DFT results

compound & symmetry & method & result \\
\hline
Ca2Pt2Bi & C2/c & r2SCAN & net spin moment 0.0 μB per atom \\
LaYNi$_2$O$_6$ & No. 146 & r2SCAN+U & net spin moment 0.2 μB per atom \\
CsFeO$_2$ & No. 46 & r2SCAN+U+rVV10 & mean atomic volume 18 A^3/atom \\
K$_3$Cu$_2$V$_3$F$_{22}$ & No. 2 & r2SCAN+U+rVV10 & net spin moment 0.0 μB per atom \\
CsCoCl$_3$ & No. 194 & r2SCAN+rVV10 & current spin polarization along the optimal direction 0.0 %; maximum altermagnetic splitting ΔE$_{max}$ 0.00 eV; mean altermagnetic band splitting 0.000 eV; stabilization energy of the best altermagnetic state over the best non-altermagnetic state -413.0 meV per magnetic atom \\
CaCo$_2$ & No. 194 & r2SCAN & mean atomic volume 16 A^3/atom \\
Mn$_2$TiO$_4$ & No. 70 & r2SCAN+U & maximum altermagnetic splitting ΔE$_{max}$ 0.70 eV; mean altermagnetic band splitting 0.135 eV; stabilization energy of the best altermagnetic state over the best non-altermagnetic state 10.7 meV per magnetic atom \\
SiC$_2$F$_5$ & No. 2 & r2SCAN & theoretical band gap E$_g$ 0.7 eV \\
Y$_2$NiAl & No. 38 & r2SCAN & modulus of rigidity (G) 13 GPa; Young's modulus E 38 GPa \\
Ba2LuBiO6 & Fm-3m & HSE06 & theoretical minimum direct energy gap 3.52 eV \\
HfZr$_2$I$_6$ & No. 12 & r2SCAN+rVV10 & density 6.49 g/cm^3; decomposition energy (negative if stable) 14 meV/atom; cohesion energy 4.02 eV per atom \\
Ba$_4$TiGe$_3$O$_{12}$ & No. 1 & HSE06 & formation enthalpy -2.6 eV per atom \\
Ni4Ga3Ge & R3 & PBE & net spin moment 0.0 μB per atom \\
LaZnPb & No. 194 & r2SCAN & net spin moment 0.0 μB per atom \\
LiGe2VO6 & C2/c & r2SCAN+U & density 4.61 g/cm^3; decomposition energy (negative if stable) -8 meV/atom \\
Mg$_4$Bi$_3$ & No. 220 & r2SCAN+rVV10 & mean atomic volume 26 A^3/atom \\